crystal, case, theory, total energy per atom referenced to zero strain [meV atom⁻¹], "σ (uniaxial, tension positive) [GPa]"
stannite Cu2CdGeTe4, uniaxial [001] strain of -0.8%, AM05, 0.222, -0.291